First-principles data

According to r2SCAN, orthorhombic Al5GaNi6 (space group Cmmm) has an absorptive part ε2 of the interband dielectric function averaged from 800 to 2500 nm of 3.0.

At the r2SCAN level, YRhAs (space group P-62m) shows a G-modulus of 53.9 GPa, a modulus of elasticity of 143 GPa, a transverse contraction ratio of 0.32, a density ρ of 8.05 g/cm³, a hydrostatic bulk modulus of 132 GPa and an AU of 0.40.

At the r2SCAN+U level, monoclinic Ba3CrHf2O9 (space group C2/m) shows a hull distance of 40 meV atom⁻¹, a density ρ of 7.82 g/cm³ and a formation energy E_f calculated with spin–orbit coupling (SOC) of -3.340 eV per atom.

According to r2SCAN with spin–orbit coupling, triclinic C9H18Cl2N6OS (space group P-1) has a VB spin splitting of 0.00 meV, a valence-band spin-splitting strength αv of 0.00 eV Å, a CB spin splitting of 0.00 meV and a conduction-band spin-splitting coefficient α of 0.00 eV Å.

At the r2SCAN+rVV10 shifted to the HSE06 gap level, monoclinic Br2Cl2Na2Sr (space group C2/m) shows a n (λ = 589 nm, E at 26° to a) of 1.67, a n (E ∥ b, λ = 589 nm) of 1.67 and a refractive index (589 nm, 48° from c) of 1.71.

According to r2SCAN, La2Pd4Sb3As (space group P-4m2) has a mean net atomic charge of La from Bader analysis of 1.62 e, a mean net atomic charge of Pd from Bader analysis of -0.64 e, a mean net atomic charge of Sb from Bader analysis of -0.10 e and a mean net atomic charge of As from Bader analysis of -0.38 e.

According to r2SCAN+rVV10, monoclinic CdCl6Ru (space group C2/m) has an average Bader volume of Cd of 16.8 Å³, an average Bader volume of Ru of 12.4 Å³ and an average Bader volume of Cl of 29.8 Å³.

At the r2SCAN level, orthorhombic Cu3HfS4 (space group Amm2) shows a density ρ of 5.77 g/cm³.

According to r2SCAN, Y4Fe3In16 (space group P4/mmm) has a magnetic moment per atom of 0.00 μ_B/atom.

According to r2SCAN, Nb4Co2N (space group Fd-3m) has an average Bader volume of Nb of 14.6 Å³, an average Bader volume of Co of 14.6 Å³ and an average Bader volume of N of 10.0 Å³.

At the r2SCAN level, monoclinic Ga5Ni2Sc4 (space group P2/m) shows a g(EF) of 0.53 per eV per atom.

According to r2SCAN, cubic O6Sr2TiZr (space group Fm-3m) has a bulk-to-shear modulus ratio of 1.70, a longitudinal sound velocity of 7.79 km/s, a sound velocity vT (shear mode) of 4.48 km/s, a Debye sound velocity vD of 4.97 km/s, a Debye temperature of 629 K and a lower limit of lattice thermal conductivity of 1.7 W/(m·K).

At the r2SCAN level, tetragonal GaSc3Zn2 (space group P4/mmm) shows a magnetic moment per atom of 0.00 μ_B/atom.

According to r2SCAN, monoclinic NH4Ho(SO4)2·H2O (space group P21/c) has an average Bader volume of N of 14.8 Å³, an average Bader volume of H of 2.4 Å³, an average Bader volume of Ho of 12.6 Å³, an average Bader volume of S of 3.4 Å³ and an average Bader volume of O of 15.2 Å³.

According to r2SCAN+rVV10, rhombohedral tin disulfide (space group R-3m) has a computed direct band gap deformation potential ∂Eg,dir/∂ln V of 0.78 eV and a hydrostatic bulk modulus of 25.2 GPa. Measurements on SnS2 (berndtite, P-3m1) find a bulk modulus of 29 GPa (single crystal, isothermal, linear P-V fit to 5 GPa, static compression).

At the r2SCAN level, hexagonal Ge2Mn3Sr (space group P63/mmc) shows an absorptive part ε2 of the interband dielectric function averaged from 800 to 2500 nm of 17.